crystal, case, theory, remark, nitrogen–titanium bond length [Å], surface–adsorbate N–Si bond length [Å]
TiN(111) with a complete NH monolayer at the would-be N positions, "surface N atom (bonded to 3 Ti, and to Si of the adsorbate; 0.2 Å above the adsorbate-free surface's top heavy atom) beside the adsorbed product of the step N-H* + SiCl4 → N-SiCl3* + HCl, coverage 1.08 per nm²", r²SCAN+rVV10, an idealized termination; the product may have lower forms, 2.12, 1.66